Relaxed structures from a DFT study of these cases:
- an O vacancy with Mg in place of Hf beside it near the interface of amorphous HfO2 on amorphous In2O3
- an O vacancy near the interface of amorphous HfO2 on amorphous In2O3

They can include metastable forms and reference structures, such as a clean host or a free molecule. Learned potentials proposed many of the starting structures, and made any amorphous part.

A periodic cell (Hf39In52MgO157, charge +1, net moment 1 μB), relaxed in r2SCAN:
249
Lattice="11 0 0 0 11 0 0 0 26.2338" pbc="T T T"
O 10.883 9.502 0.039
Hf 5.453 5.567 0.245
Hf 7.691 8.18 0.199
O 5.843 9.527 0.243
O 9.501 7.198 0.324
O 1.084 0.817 0.528
O 10.896 4.574 0.503
In 9.758 0.197 0.605
In 1.771 5.654 0.62
O 3.783 6.54 0.602
O 7.705 0.884 0.721
O 2.661 3.675 0.988
In 0.717 2.809 1.225
O 2.706 9.606 1.207
In 5.729 0.398 1.366
In 4.378 8.37 1.464
O 3.774 1.291 1.576
O 6.426 7.331 1.68
O 8.632 9.408 1.661
O 9.878 1.957 1.827
In 10.63 8.436 1.927
In 7.925 2.914 1.998
O 5.514 4.693 2.04
O 1.475 7.361 2.168
In 2.122 0.204 2.449
O 6.096 2.082 2.609
In 4.174 3.125 2.655
O 1.085 5.186 2.849
O 8.195 4.783 2.991
O 0.19 10.267 3.094
O 1.371 2.088 3.188
O 5.572 10.188 3.168
In 7.416 9.182 3.301
In 6.433 5.985 3.42
In 10.093 5.416 3.515
O 4.249 7.564 3.456
O 9.953 7.51 3.702
In 10.292 1.478 3.843
In 2.433 6.549 3.927
O 8.263 2.067 4.062
O 3.491 4.568 4.157
O 2.692 10.623 4.447
In 6.343 1.005 4.52
O 10.455 3.535 4.539
O 7.122 7.6 4.508
O 4.34 2.07 4.592
In 1.564 3.708 4.608
In 4.248 9.127 4.888
O 7.889 10.477 4.853
In 0.83 9.72 5.091
O 6.403 5.054 5.386
O 2.24 8.146 5.385
In 8.296 3.651 5.467
O 10.69 0.563 5.645
O 1.315 5.646 5.611
In 8.933 7.557 5.619
O 9.266 5.531 5.656
In 4.79 3.759 5.794
In 3.203 0.963 6.051
O 5.12 10.762 6.087
O 6.678 2.446 6.164
O 1.803 2.641 6.377
O 10.345 8.943 6.427
In 8.974 10.633 6.585
O 4.635 7.956 6.657
In 10.779 5.001 7.038
In 6.02 6.346 7.133
In 2.643 6.792 7.089
O 4.18 5.225 7.24
O 7.587 7.888 7.185
O 9.643 3.149 7.338
O 4.195 2.367 7.436
O 1.884 10.938 7.41
In 0.331 1.623 7.494
In 5.997 1.369 7.787
In 5.807 9.329 7.866
O 7.415 10.796 7.988
O 1.581 5.088 8.171
O 10.118 0.113 8.326
O 10.139 6.546 8.312
In 2.968 3.652 8.527
In 0.263 9.196 8.482
O 7.288 5.133 8.584
O 1.739 7.735 8.72
O 4.73 10.92 8.896
In 8.267 7.126 9.067
O 5.926 7.601 9.086
O 1.521 2.188 9.307
In 8.676 3.438 9.298
In 2.686 0.367 9.399
O 6.628 2.373 9.523
O 9.517 8.835 9.681
In 0.681 6.045 9.794
O 10.44 4.32 9.903
In 8.701 10.804 9.982
O 4.017 4.169 10.21
In 6.016 4.453 10.171
O 1.261 10.099 10.156
O 9.352 1.786 10.598
O 6.804 9.981 10.669
In 5.651 0.737 10.751
In 0.357 2.888 11.09
In 5.71 7.965 11.114
O 3.654 0.921 11.207
O 7.897 7.176 11.17
O 7.808 4.179 11.282
In 1.997 8.681 11.421
O 1.626 4.849 11.496
O 0.404 7.267 11.492
O 3.591 7.481 11.451
O 5.708 5.865 11.736
In 9.572 8.203 11.809
In 3.642 5.36 12.045
O 9.123 10.21 12.108
O 6.754 1.162 12.413
In 8.334 2.527 12.441
O 1.071 1.731 12.74
In 7.705 5.715 12.747
In 3.16 1.991 12.908
O 10.208 3.703 12.854
In 0.267 5.516 13.033
O 5.678 8.858 12.982
O 4.449 3.546 13.085
O 1.262 9.653 13.1
In 7.168 10.26 13.187
O 9.51 6.781 13.443
In 10.533 10.805 13.553
O 9.351 1.505 13.998
O 7.24 3.406 14.192
O 4.003 5.913 14.164
O 1.509 4.077 14.288
Mg 5.28 7.529 14.342
O 3.807 0.77 14.454
O 6.613 5.974 14.499
Hf 0.193 2.648 14.585
O 9.33 9.367 14.621
Hf 5.373 4.179 14.796
O 0.883 6.519 14.765
In 2.313 10.304 14.766
O 7.003 0.237 15.09
O 0.656 0.595 15.194
Hf 10.438 7.836 15.386
O 6.889 8.415 15.392
Hf 7.996 2.067 15.621
Hf 2.509 5.534 15.573
O 9.668 3.501 15.671
O 1.137 8.872 15.793
O 3.599 3.78 15.934
Hf 4.92 0.548 16.21
O 5.913 2.485 16.236
O 3.748 9.797 16.239
O 9.199 6.296 16.256
Hf 7.215 6.744 16.461
O 3.386 7.069 16.524
Hf 8.054 9.85 16.47
O 9.212 0.631 16.588
O 0.891 2.512 16.641
O 5.787 5.244 16.682
O 9.784 8.819 17.071
Hf 9.4 4.558 17.341
Hf 2.434 8.542 17.347
Hf 0.124 0.805 17.406
O 1.788 5.007 17.428
O 6.304 10.684 17.426
O 8.042 3.066 17.517
O 3.588 1.122 17.587
Hf 2.596 3.092 17.657
O 7.319 8.242 17.797
Hf 6.275 3.902 18.027
O 0.805 7.411 18.139
O 1.24 10.271 18.134
O 7.713 5.506 18.291
O 4.435 3.371 18.578
O 10.642 4.425 18.835
O 8.543 10.191 18.867
O 1.505 1.649 18.971
O 10.07 1.555 19.035
Hf 10.284 8.619 19.038
Hf 6.569 9.665 19.14
Hf 1.285 5.788 19.341
O 3.211 8.986 19.257
Hf 2.894 0.125 19.401
O 2.143 3.847 19.671
O 3.242 6.12 19.718
O 5.813 7.914 19.706
O 4.963 10.823 19.823
O 9.127 7.237 19.888
Hf 0.252 2.909 20.147
O 6.145 4.495 20.074
Hf 7.182 6.425 20.193
Hf 8.949 0.553 20.428
Hf 4.086 3.749 20.523
O 10.54 10.008 20.475
O 7.22 1.819 20.584
O 0.539 7.543 20.641
Hf 4.019 7.602 20.643
O 3.65 1.733 20.813
O 7.153 10.278 21.078
O 0.31 4.96 21.202
O 9.602 2.48 21.343
O 8.429 5.173 21.325
O 2.015 10.714 21.256
Hf 5.593 0.825 21.458
O 5.477 6.505 21.64
Hf 7.468 3.495 21.83
Hf 9.92 6.564 21.85
Hf 0.893 9.137 21.874
O 1.097 2.481 22.027
O 7.817 7.611 21.98
O 5.382 2.896 22.125
O 3.183 4.721 22.052
O 2.805 8.025 22.191
O 9.259 0.157 22.413
O 10.025 8.533 22.707
O 4.312 10.941 22.724
Hf 2.512 1.077 22.816
Hf 8.028 9.568 22.897
Hf 1.315 4.466 23.038
Hf 10.254 1.771 23.27
O 6.527 4.717 23.313
O 0.615 6.461 23.26
Hf 6.58 6.744 23.396
O 8.242 2.75 23.494
O 6.82 0.27 23.597
Hf 4.48 4.38 23.619
O 0.827 0.518 23.743
O 6.173 8.775 23.676
O 3.035 2.806 23.84
O 9.149 6.288 23.911
O 1.175 8.979 23.936
O 10.777 3.636 24.057
Hf 2.66 7.277 24.141
O 4.647 6.372 24.176
Hf 5.06 10.302 24.528
O 2.486 5.21 24.557
Hf 10.461 7.855 24.735
O 8.597 9.043 24.828
O 3.147 0.402 24.863
O 9.399 1.137 25.029
O 3.548 8.901 25.002
Hf 7.448 1.749 25.072
In 9.371 4.715 25.302
O 4.944 3.889 25.546
O 6.928 6.551 25.484
O 5.476 1.16 25.56
Hf 1.807 10.082 25.592
O 1.243 7.307 25.692
In 3.56 2.237 25.862
O 7.847 3.569 26.163

A periodic cell (Hf39In52MgO157, charge +2), relaxed in r2SCAN:
249
Lattice="11 0 0 0 11 0 0 0 26.2338" pbc="T T T"
O 10.888 9.51 0.017
Hf 5.446 5.571 0.243
Hf 7.699 8.167 0.234
O 9.507 7.203 0.319
O 5.829 9.513 0.253
O 1.064 0.867 0.526
O 10.9 4.594 0.455
O 3.762 6.532 0.538
In 9.802 0.231 0.631
O 7.716 0.875 0.733
In 1.707 5.736 0.763
O 2.68 3.72 0.976
O 2.791 9.75 1.109
In 0.739 2.893 1.314
In 5.714 0.394 1.374
In 4.288 8.349 1.426
O 3.779 1.336 1.579
O 6.405 7.291 1.647
O 8.65 9.394 1.68
O 9.887 2.005 1.853
In 10.695 8.412 1.919
In 7.92 2.904 2.001
O 5.527 4.694 2.029
O 1.503 7.412 2.148
In 2.124 0.22 2.432
O 6.093 2.088 2.614
In 4.182 3.147 2.66
O 1.018 4.914 2.872
O 8.185 4.734 3.095
O 0.18 10.289 3.072
O 1.362 2.043 3.238
O 5.608 10.243 3.234
In 7.445 9.227 3.325
In 6.403 6.004 3.417
O 4.231 7.56 3.425
In 10.106 5.408 3.55
O 9.971 7.516 3.725
In 2.337 6.561 3.843
In 10.295 1.494 3.871
O 8.253 2.015 4.067
O 3.503 4.578 4.157
In 6.349 1.012 4.544
O 7.104 7.62 4.49
O 2.704 10.63 4.455
O 4.371 2.062 4.627
In 1.565 3.703 4.598
O 10.419 3.515 4.708
In 4.236 9.118 4.853
In 0.81 9.711 5.033
O 7.859 10.441 4.975
In 8.26 3.68 5.399
O 6.376 5.068 5.396
O 2.22 8.159 5.366
O 1.298 5.676 5.574
In 8.917 7.606 5.605
O 10.71 0.563 5.666
O 9.205 5.576 5.665
In 4.771 3.767 5.805
In 3.227 0.96 6.07
O 6.712 2.443 6.209
O 5.13 10.749 6.17
O 1.875 2.671 6.377
O 10.359 8.968 6.451
O 4.611 7.958 6.633
In 8.988 10.657 6.648
In 10.755 5.04 6.965
In 2.626 6.808 7.037
In 6.006 6.378 7.115
O 4.164 5.245 7.243
O 7.555 7.961 7.168
O 9.68 3.207 7.437
In 0.357 1.72 7.454
O 4.217 2.376 7.498
O 1.928 10.983 7.478
In 5.769 9.385 7.806
In 6.044 1.433 7.881
O 1.541 5.109 8.135
O 7.473 10.831 8.214
O 10.209 0.19 8.307
O 10.106 6.562 8.302
In 0.358 9.277 8.429
In 2.985 3.723 8.521
O 7.261 5.225 8.621
O 1.779 7.765 8.736
In 8.249 7.214 9.036
O 4.793 10.973 9.022
O 5.905 7.715 9.082
O 1.507 2.287 9.306
In 8.701 3.599 9.322
In 2.702 0.489 9.433
O 6.652 2.458 9.597
O 9.529 8.938 9.631
In 0.67 6.094 9.741
In 8.915 10.99 9.955
O 10.399 4.473 10.105
O 3.993 4.363 10.194
In 6.004 4.473 10.198
O 1.274 10.177 10.16
O 9.426 1.927 10.604
In 5.55 0.793 10.883
In 0.388 2.94 11.091
In 5.58 7.906 11.113
O 3.57 1.176 11.242
O 7.848 7.321 11.151
O 7.803 4.318 11.332
In 1.967 8.735 11.392
O 1.654 4.894 11.53
O 0.409 7.298 11.453
O 6.103 9.828 11.472
In 9.594 8.267 11.721
O 5.679 5.922 11.761
O 3.581 7.624 11.794
O 9.096 10.267 12.012
In 3.637 5.403 12.124
O 6.958 1.181 12.268
In 8.372 2.664 12.455
O 0.963 1.684 12.736
In 7.647 5.903 12.742
O 10.229 3.751 12.931
In 3.025 2.176 13.017
In 0.232 5.567 12.964
O 4.498 3.586 13.073
O 1.137 9.62 13.093
In 7.225 10.317 13.2
O 9.52 6.906 13.409
In 10.486 10.857 13.502
O 6.173 8.548 13.918
O 9.33 1.531 14.004
O 7.199 3.315 14.199
O 1.645 3.924 14.201
O 3.999 5.913 14.243
O 3.74 0.82 14.432
Hf 0.168 2.647 14.596
O 6.746 5.848 14.58
O 9.162 9.398 14.603
In 2.249 10.34 14.713
Hf 5.394 4.175 14.808
O 0.783 6.357 14.815
Mg 4.517 7.811 14.999
O 6.991 0.251 15.089
O 0.594 0.576 15.194
Hf 10.397 7.828 15.323
O 6.538 8.427 15.366
Hf 7.981 2.092 15.631
Hf 2.467 5.41 15.562
O 9.665 3.514 15.692
O 1.127 8.815 15.704
O 3.605 3.713 15.939
O 3.827 9.61 15.927
Hf 4.917 0.538 16.153
O 5.901 2.46 16.247
O 9.183 6.316 16.247
Hf 7.173 6.642 16.432
O 3.34 7.057 16.447
Hf 8.107 9.943 16.473
O 9.213 0.66 16.606
O 0.912 2.502 16.623
O 5.702 5.225 16.718
O 9.811 8.84 17.01
Hf 2.33 8.502 17.336
Hf 0.147 0.806 17.41
Hf 9.384 4.577 17.354
O 1.823 4.968 17.431
O 6.278 10.716 17.413
O 3.563 0.984 17.524
O 8.029 3.076 17.526
O 7.259 8.306 17.529
Hf 2.608 3.047 17.671
Hf 6.25 3.867 18.04
O 1.273 10.251 18.043
O 0.792 7.377 18.101
O 7.665 5.515 18.249
O 4.451 3.22 18.587
O 10.652 4.395 18.806
O 8.526 10.15 18.795
O 10.083 1.522 19.028
O 1.525 1.615 18.955
Hf 10.229 8.575 19.011
Hf 6.548 9.632 19.088
O 3.224 8.982 19.163
Hf 2.917 0.077 19.414
Hf 1.294 5.753 19.358
O 5.837 7.837 19.54
O 2.17 3.818 19.658
O 3.217 6.181 19.658
O 9.034 7.245 19.827
O 4.974 10.735 19.86
O 6.123 4.445 20.077
Hf 0.258 2.88 20.15
Hf 7.143 6.377 20.243
Hf 8.951 0.515 20.411
O 10.526 9.962 20.418
Hf 4.114 3.613 20.544
O 7.223 1.762 20.568
O 0.479 7.489 20.589
Hf 4.038 7.616 20.598
O 3.651 1.642 20.825
O 7.193 10.202 21.028
O 0.326 4.91 21.166
O 1.988 10.663 21.231
O 9.601 2.435 21.33
O 8.464 5.104 21.267
Hf 5.646 0.734 21.525
O 5.478 6.572 21.599
Hf 7.485 3.442 21.818
Hf 0.886 9.076 21.85
Hf 9.906 6.519 21.851
O 1.105 2.431 21.998
O 3.22 4.673 21.981
O 7.826 7.542 21.981
O 5.404 2.807 22.134
O 2.777 7.986 22.127
O 9.269 0.119 22.389
O 10.013 8.501 22.678
O 4.28 10.863 22.712
Hf 2.524 1.043 22.812
Hf 8.036 9.532 22.884
Hf 1.336 4.43 23.011
O 6.508 4.729 23.209
O 0.611 6.43 23.202
Hf 10.255 1.735 23.273
Hf 6.575 6.742 23.429
O 6.786 0.278 23.499
O 8.249 2.744 23.499
Hf 4.468 4.379 23.607
O 6.17 8.778 23.64
O 0.837 0.502 23.764
O 3.023 2.796 23.807
O 9.156 6.255 23.895
O 1.164 8.961 23.905
O 10.789 3.606 24.012
O 4.657 6.376 24.145
Hf 2.643 7.261 24.123
O 2.532 5.199 24.454
Hf 5.046 10.277 24.537
Hf 10.452 7.843 24.732
O 3.162 0.43 24.842
O 8.568 9.001 24.808
O 9.381 1.083 25.009
O 3.529 8.902 24.96
Hf 7.448 1.738 25.084
In 9.391 4.677 25.273
O 4.973 3.88 25.516
O 6.939 6.533 25.477
O 5.492 1.131 25.552
O 1.223 7.255 25.641
Hf 1.788 10.13 25.553
In 3.55 2.26 25.862
O 7.864 3.539 26.151

A periodic cell (Hf39In52MgO157, charge +3, net moment 1 μB), relaxed in r2SCAN:
249
Lattice="11 0 0 0 11 0 0 0 26.2338" pbc="T T T"
O 10.877 9.483 0.028
Hf 7.699 8.157 0.223
O 5.839 9.502 0.234
Hf 5.461 5.552 0.281
O 9.507 7.187 0.329
O 1.077 0.799 0.52
O 10.913 4.558 0.493
In 9.764 0.193 0.599
In 1.774 5.65 0.643
O 3.788 6.527 0.595
O 7.708 0.866 0.701
O 2.672 3.667 0.982
In 0.729 2.796 1.227
O 2.708 9.593 1.198
In 5.734 0.379 1.36
In 4.378 8.355 1.476
O 3.777 1.275 1.566
O 6.419 7.29 1.669
O 8.631 9.401 1.667
O 9.881 1.951 1.819
In 10.636 8.439 1.94
In 7.929 2.908 2.005
O 5.515 4.676 2.063
O 1.482 7.364 2.171
In 2.127 0.192 2.45
O 6.098 2.067 2.594
In 4.169 3.108 2.661
O 1.08 5.192 2.853
O 8.191 4.773 3.016
O 0.194 10.268 3.1
O 1.378 2.084 3.189
O 5.586 10.18 3.169
In 7.439 9.195 3.326
In 6.429 5.984 3.438
In 10.088 5.428 3.526
O 4.252 7.558 3.468
O 9.942 7.522 3.713
In 10.298 1.475 3.841
In 2.43 6.551 3.94
O 8.267 2.055 4.054
O 3.484 4.561 4.164
O 2.699 10.618 4.448
In 6.346 1.006 4.511
O 10.449 3.537 4.541
O 7.113 7.607 4.516
O 4.353 2.065 4.594
In 1.556 3.712 4.614
In 4.254 9.123 4.901
O 7.878 10.478 4.894
In 0.831 9.727 5.104
In 8.301 3.655 5.449
O 6.397 5.057 5.4
O 2.241 8.152 5.401
O 1.311 5.653 5.622
In 8.918 7.568 5.636
O 10.687 0.57 5.653
O 9.259 5.543 5.664
In 4.784 3.761 5.797
In 3.204 0.968 6.045
O 5.127 10.756 6.105
O 6.692 2.446 6.157
O 1.813 2.651 6.386
O 10.336 8.953 6.444
In 8.97 10.651 6.61
O 4.624 7.946 6.686
In 10.771 5.034 7.044
In 6.017 6.343 7.139
In 2.639 6.803 7.105
O 7.558 7.894 7.199
O 4.177 5.224 7.263
O 4.199 2.367 7.442
O 9.655 3.175 7.36
O 1.882 10.946 7.402
In 0.33 1.643 7.491
In 6.006 1.365 7.765
In 5.796 9.32 7.878
O 7.421 10.789 8.063
O 1.571 5.105 8.186
O 10.118 0.138 8.338
O 10.111 6.573 8.34
In 2.97 3.667 8.522
In 0.241 9.203 8.481
O 7.275 5.159 8.601
O 1.734 7.755 8.75
O 4.745 10.929 8.9
In 8.224 7.155 9.098
O 5.947 7.659 9.18
O 1.526 2.204 9.323
In 8.681 3.477 9.3
In 2.684 0.371 9.37
O 6.635 2.39 9.504
O 9.485 8.869 9.699
In 0.67 6.077 9.794
O 10.432 4.362 9.955
In 8.702 10.84 9.993
O 1.229 10.138 10.144
O 3.998 4.146 10.243
In 5.994 4.462 10.163
O 9.355 1.813 10.616
In 5.655 0.783 10.707
O 6.768 9.992 10.845
In 0.381 2.926 11.093
O 3.656 0.837 11.203
O 7.9 7.214 11.231
In 5.692 7.999 11.244
O 7.794 4.213 11.283
In 1.971 8.738 11.406
O 1.64 4.911 11.528
O 0.387 7.307 11.504
O 3.58 7.57 11.563
O 5.698 5.882 11.725
In 9.568 8.255 11.805
In 3.651 5.426 12.061
O 9.101 10.248 12.142
O 6.693 1.255 12.41
In 8.331 2.561 12.427
In 7.665 5.751 12.739
O 1.172 1.913 12.802
In 3.26 2.011 12.823
O 10.204 3.752 12.869
In 0.252 5.597 13
O 4.453 3.611 13.08
O 1.205 9.735 13.082
In 7.079 10.325 13.12
O 5.701 8.787 13.226
O 9.537 6.834 13.505
In 10.441 10.779 13.638
O 9.372 1.553 13.999
O 7.233 3.385 14.188
O 4.045 5.939 14.206
O 3.823 0.839 14.43
O 1.32 4.343 14.418
Hf 0.174 2.699 14.562
O 6.727 5.913 14.561
O 9.19 9.34 14.672
In 2.307 10.399 14.696
Hf 5.387 4.2 14.783
O 1.004 6.758 14.757
Mg 4.745 7.912 14.816
O 7.03 0.247 15.082
O 0.624 0.585 15.201
Hf 10.321 7.789 15.373
Hf 7.987 2.103 15.613
Hf 2.566 5.546 15.59
O 6.624 8.423 15.585
O 9.649 3.507 15.701
O 1.115 8.8 15.705
O 3.574 3.767 15.892
O 3.807 9.698 15.985
Hf 4.945 0.568 16.162
O 5.906 2.488 16.223
O 9.197 6.28 16.277
Hf 7.164 6.626 16.426
O 3.49 7.175 16.422
Hf 8.105 9.951 16.492
O 9.237 0.666 16.588
O 0.928 2.539 16.597
O 5.709 5.213 16.709
O 9.828 8.846 17.055
Hf 0.168 0.847 17.393
Hf 9.38 4.539 17.38
Hf 2.453 8.546 17.372
O 6.296 10.722 17.423
O 3.603 1.062 17.537
O 8.023 3.048 17.542
O 1.886 5.054 17.451
Hf 2.611 3.104 17.649
O 7.294 8.294 17.608
O 1.35 10.297 17.941
Hf 6.257 3.871 18.047
O 0.867 7.44 18.135
O 7.668 5.508 18.266
O 4.439 3.289 18.586
O 10.686 4.422 18.804
O 8.523 10.173 18.811
O 1.534 1.65 18.943
O 10.095 1.553 19.022
Hf 10.263 8.58 19.036
Hf 6.544 9.677 19.127
O 3.277 9.022 19.185
Hf 2.95 0.142 19.404
Hf 1.316 5.791 19.372
O 5.857 7.878 19.588
O 2.173 3.851 19.667
O 3.245 6.198 19.695
O 9.058 7.249 19.837
O 4.992 10.808 19.861
O 6.133 4.457 20.09
Hf 0.271 2.906 20.154
Hf 7.159 6.388 20.245
Hf 8.96 0.543 20.404
O 10.56 9.995 20.408
Hf 4.108 3.665 20.548
O 7.233 1.787 20.576
O 0.497 7.516 20.621
Hf 4.061 7.636 20.635
O 3.654 1.689 20.828
O 7.189 10.229 21.046
O 0.329 4.931 21.186
O 2.013 10.687 21.213
O 9.613 2.456 21.329
O 8.471 5.124 21.28
Hf 5.654 0.774 21.544
O 5.489 6.563 21.608
Hf 7.49 3.464 21.824
Hf 9.921 6.533 21.864
Hf 0.896 9.121 21.868
O 1.114 2.458 22.006
O 3.217 4.695 22.025
O 7.835 7.552 21.994
O 2.786 8.019 22.145
O 5.406 2.833 22.151
O 9.271 0.129 22.376
O 10.024 8.516 22.69
O 4.284 10.882 22.713
Hf 2.519 1.048 22.811
Hf 8.044 9.542 22.885
Hf 1.337 4.433 23.033
O 6.516 4.732 23.238
O 0.628 6.435 23.233
Hf 10.258 1.743 23.262
Hf 6.57 6.748 23.432
O 6.791 0.286 23.505
O 8.258 2.754 23.497
Hf 4.484 4.368 23.628
O 6.169 8.784 23.632
O 0.823 0.479 23.705
O 3.032 2.788 23.827
O 9.175 6.255 23.912
O 1.171 8.955 23.925
O 10.801 3.602 24.044
O 4.639 6.373 24.133
Hf 2.65 7.26 24.12
O 2.508 5.193 24.529
Hf 5.043 10.272 24.528
Hf 10.46 7.837 24.742
O 8.574 9 24.813
O 3.139 0.391 24.858
O 9.383 1.088 24.996
O 3.541 8.884 24.981
Hf 7.446 1.745 25.072
In 9.396 4.678 25.297
O 5.484 1.129 25.536
O 4.968 3.878 25.542
O 6.924 6.532 25.483
Hf 1.804 10.063 25.594
O 1.246 7.278 25.677
In 3.568 2.224 25.859
O 7.861 3.543 26.156

A periodic cell (Hf39In52MgO157, charge +3, net moment 1 μB), relaxed in r2SCAN:
249
Lattice="11 0 0 0 11 0 0 0 26.2338" pbc="T T T"
O 10.879 9.513 0.027
Hf 5.44 5.582 0.232
Hf 7.689 8.208 0.194
O 5.854 9.539 0.225
O 9.502 7.204 0.313
O 1.078 0.822 0.535
O 10.894 4.597 0.525
In 9.761 0.214 0.617
In 1.777 5.671 0.629
O 3.791 6.567 0.639
O 7.704 0.912 0.73
O 2.663 3.689 0.987
In 0.719 2.817 1.215
O 2.714 9.608 1.21
In 5.729 0.409 1.359
In 4.403 8.403 1.504
O 3.777 1.304 1.568
O 8.644 9.425 1.646
O 6.449 7.376 1.702
O 9.883 1.98 1.843
In 10.631 8.437 1.907
In 7.924 2.92 2.002
O 5.549 4.7 2.022
O 1.488 7.378 2.177
In 2.133 0.208 2.453
O 6.101 2.082 2.629
In 4.193 3.142 2.635
O 1.098 5.186 2.861
O 8.174 4.754 3.127
O 5.548 10.157 3.126
O 0.201 10.252 3.071
O 1.36 2.087 3.188
In 7.409 9.182 3.27
In 6.354 6.041 3.428
In 10.112 5.418 3.518
O 4.308 7.544 3.497
O 9.959 7.505 3.692
In 10.304 1.508 3.868
In 2.467 6.551 3.911
O 8.279 2.064 4.07
O 3.521 4.602 4.133
In 6.342 1.009 4.518
O 7.104 7.633 4.527
O 2.692 10.601 4.453
O 4.29 2.104 4.568
O 10.489 3.567 4.623
In 1.619 3.697 4.575
O 7.909 10.477 4.809
In 4.3 9.136 4.937
In 0.83 9.662 5.033
In 8.209 3.744 5.341
O 6.36 5.101 5.38
O 2.284 8.134 5.384
O 10.733 0.532 5.637
O 1.364 5.634 5.617
In 8.911 7.566 5.59
O 9.27 5.547 5.714
In 4.78 3.757 5.787
In 3.199 0.959 6.03
O 5.137 10.849 6.031
O 6.661 2.503 6.14
O 1.804 2.655 6.385
O 10.371 8.897 6.424
In 9.011 10.618 6.531
O 4.683 8.022 6.736
In 10.846 4.857 6.93
In 6.005 6.341 7.131
In 2.658 6.778 7.061
O 4.163 5.22 7.239
O 7.635 7.829 7.242
O 4.195 2.35 7.435
O 9.728 3.088 7.433
In 0.348 1.6 7.499
O 1.89 10.946 7.452
In 6.001 1.339 7.733
O 7.463 10.816 7.906
In 5.933 9.272 8.063
O 1.557 5.032 8.196
O 10.14 0.074 8.321
In 2.98 3.633 8.507
O 10.092 6.154 8.488
In 0.349 9.272 8.455
O 7.277 5.023 8.579
O 1.686 7.693 8.66
O 4.733 10.9 8.852
In 8.245 6.998 9.096
O 5.924 7.398 9.101
In 8.658 3.393 9.273
In 2.721 0.379 9.405
O 1.514 2.197 9.357
O 6.636 2.267 9.531
O 9.582 8.711 9.601
In 0.821 6.065 9.828
In 8.74 10.735 9.922
O 10.283 4.521 10.082
O 3.997 4.111 10.228
In 5.996 4.366 10.159
O 1.321 10.08 10.178
O 6.802 9.781 10.292
O 9.432 1.785 10.577
In 5.721 0.555 10.715
In 0.368 2.909 11.092
In 5.748 7.864 11.104
O 3.729 0.768 11.228
O 7.936 7.084 11.193
O 7.768 4.079 11.281
O 1.626 4.821 11.5
O 0.483 7.273 11.536
O 3.607 7.445 11.453
In 2.067 8.718 11.489
In 9.612 8.156 11.718
O 5.722 5.791 11.753
In 3.655 5.323 12.048
O 9.167 10.157 12.025
O 6.898 0.893 12.344
In 8.316 2.43 12.4
O 1.135 1.827 12.791
O 10.195 3.73 12.809
In 7.724 5.603 12.752
In 3.242 1.903 12.855
O 5.763 8.845 12.913
In 0.267 5.563 13.018
O 4.414 3.531 13.104
O 1.321 9.729 13.124
In 7.312 10.108 13.397
O 9.524 6.795 13.46
In 10.553 10.825 13.491
O 9.378 1.518 13.983
O 7.214 3.377 14.134
O 4.012 5.92 14.167
Mg 5.32 7.507 14.26
O 1.331 4.299 14.396
O 3.832 0.776 14.478
O 6.637 5.968 14.496
Hf 0.173 2.679 14.586
O 9.256 9.443 14.563
Hf 5.357 4.186 14.798
O 0.95 6.751 14.755
In 2.309 10.358 14.826
O 6.988 0.278 15.148
O 0.619 0.577 15.2
Hf 10.277 7.824 15.321
O 6.922 8.454 15.356
Hf 7.98 2.1 15.62
Hf 2.534 5.592 15.615
O 9.635 3.521 15.658
O 1.088 8.769 15.753
O 3.56 3.815 15.916
Hf 4.911 0.583 16.244
O 5.894 2.525 16.23
O 9.165 6.306 16.236
O 3.692 9.832 16.29
Hf 7.173 6.771 16.472
O 3.415 7.125 16.547
Hf 8.031 9.916 16.548
O 9.198 0.672 16.594
O 0.893 2.535 16.603
O 5.754 5.269 16.674
O 9.771 8.839 17.021
Hf 0.112 0.847 17.409
Hf 9.373 4.571 17.352
O 1.78 5.046 17.437
Hf 2.456 8.546 17.445
O 8.018 3.084 17.515
O 6.266 10.701 17.465
O 3.595 1.172 17.614
Hf 2.574 3.125 17.67
O 7.287 8.269 17.785
Hf 6.254 3.934 18.032
O 1.25 10.283 17.997
O 0.804 7.446 18.166
O 7.691 5.532 18.275
O 4.408 3.429 18.569
O 10.628 4.436 18.826
O 8.52 10.205 18.832
O 10.054 1.581 19.034
O 1.486 1.66 18.959
Hf 10.247 8.614 19.026
Hf 6.539 9.671 19.176
O 3.204 9.022 19.293
Hf 2.913 0.168 19.43
Hf 1.263 5.807 19.373
O 2.129 3.863 19.675
O 3.213 6.168 19.706
O 5.793 7.911 19.699
O 9.096 7.247 19.872
O 4.959 10.833 19.86
O 6.135 4.503 20.076
Hf 0.236 2.927 20.164
Hf 7.164 6.428 20.217
Hf 8.938 0.572 20.423
O 10.539 10.012 20.426
Hf 4.08 3.744 20.533
O 7.213 1.825 20.585
O 0.507 7.543 20.65
Hf 4.019 7.598 20.681
O 3.642 1.743 20.809
O 7.168 10.281 21.07
O 0.299 4.964 21.204
O 1.987 10.74 21.247
O 9.587 2.492 21.346
O 8.427 5.175 21.317
Hf 5.61 0.828 21.512
O 5.472 6.516 21.655
Hf 7.47 3.499 21.836
Hf 9.905 6.571 21.862
Hf 0.88 9.149 21.869
O 1.084 2.491 22.031
O 3.182 4.74 22.043
O 7.811 7.614 21.977
O 5.378 2.899 22.132
O 2.778 8.034 22.192
O 9.269 0.162 22.396
O 10.016 8.547 22.697
O 4.28 10.937 22.721
Hf 2.497 1.086 22.83
Hf 8.03 9.579 22.895
Hf 1.31 4.472 23.052
Hf 10.244 1.78 23.281
O 6.524 4.729 23.307
O 0.589 6.46 23.274
Hf 6.597 6.752 23.422
O 6.791 0.305 23.54
O 8.243 2.764 23.501
Hf 4.476 4.397 23.619
O 6.176 8.79 23.668
O 0.817 0.53 23.755
O 3.021 2.825 23.835
O 9.117 6.305 23.906
O 1.166 8.99 23.931
O 10.774 3.645 24.072
Hf 2.655 7.294 24.149
O 4.655 6.383 24.197
Hf 5.05 10.307 24.525
O 2.49 5.227 24.556
Hf 10.459 7.873 24.735
O 8.595 9.059 24.82
O 3.14 0.418 24.867
O 9.379 1.127 25.025
O 3.544 8.916 24.992
Hf 7.443 1.774 25.079
In 9.377 4.746 25.316
O 4.945 3.895 25.54
O 6.93 6.564 25.501
O 5.48 1.163 25.55
Hf 1.803 10.09 25.597
O 1.246 7.324 25.697
In 3.559 2.248 25.858
O 7.858 3.582 26.172
